- Gd2H4S (R-3m): r2SCAN ΔEf -1.2 eV per atom